DFT results

Compound & Case & Functional & Remark & Result \\
\hline
amorphous Ga-Zn oxide (Ga:Zn = 1:1) & H that isn't a hydroxyl's at an O vacancy holding one H (charge 0; with one electron trapped on metals) & LAK on r2SCAN geometries & not checked against measurements; a learned potential made the glass; such forms are almost never the stable ones; some sites may ionize in a larger cell; some sites aren't minima in HSE06 & isotropic ¹H hyperfine coupling (mean over 33 sites) 61 MHz; isotropic ¹H hyperfine coupling (lowest of 33 sites) -57 MHz; isotropic ¹H hyperfine coupling (highest of 33 sites) 250 MHz; scatter (1σ) of the isotropic ¹H hyperfine coupling (over 33 sites) 64 MHz; isotropic ¹H hyperfine coupling (mean over the 3 sites where it's bonded to 1 Ga) 68 MHz; isotropic ¹H hyperfine coupling (mean over the 9 sites where it's bonded to 2 Ga) 55 MHz \\
a-InGaZnO (In:Ga:Zn = 3:2:1) & H atom (neighbours Ga at 1.76 Å (which has 4 O), In at 1.84 Å (5 O); nearest O at 2.30 and 2.33 Å) at an O vacancy with one H 3.4 Å away (charge 0; as H on metal; the missing O was bonded to 2 In and 2 Ga; the metals nearest to the vacant site are Ga at 1.9 Å, In at 2.0 Å, Zn at 2.2 Å, Ga at 2.9 Å and Zn at 3.7 Å) & LAK on r2SCAN geometries & not checked against measurements; a learned potential made the glass; this form is never the stable one in HSE06 & isotropic ¹H hyperfine coupling 23.8 MHz; principal ¹H hyperfine value (smallest in size) 22.0 MHz; principal ¹H hyperfine value (middle in size) 22.7 MHz; principal ¹H hyperfine value (largest in size) 26.6 MHz \\
a-InGaZnO (In:Ga:Zn = 5:1:3) & H that isn't a hydroxyl's at an O vacancy holding one H (charge 0; with one electron trapped on metals) & HSE06 on r2SCAN geometries & not checked against measurements; a learned potential made the glass; such forms are almost never the stable ones; most sites may ionize in a larger cell; some sites aren't minima in HSE06; some sites ionize in HSE06 & isotropic ¹H hyperfine coupling (mean over 5 sites) 49 MHz; isotropic ¹H hyperfine coupling (lowest of 5 sites) 10 MHz; isotropic ¹H hyperfine coupling (highest of 5 sites) 79 MHz; scatter (1σ) of the isotropic ¹H hyperfine coupling (over 5 sites) 31 MHz \\
amorphous InGaZnO$_4$ quenched at 3 K/ps & H atom (neighbours Ga at 1.68 Å (which has 4 O), Ga at 1.93 Å (3 O); nearest O at 2.58 and 2.60 Å) at an O vacancy holding one H (charge 0; as H on metal; the missing O was bonded to 3 Ga; nearest metals Ga at 1.7 Å, Ga at 1.9 Å, Ga at 2.2 Å, Ga at 3.0 Å and Zn at 3.4 Å) & HSE06 on r2SCAN geometries & not checked against measurements; a learned potential made the glass; this form is never the stable one in HSE06 & isotropic ¹H hyperfine coupling 156 MHz; principal ¹H hyperfine value (smallest in size) 146 MHz; principal ¹H hyperfine value (middle in size) 147 MHz; principal ¹H hyperfine value (largest in size) 175 MHz \\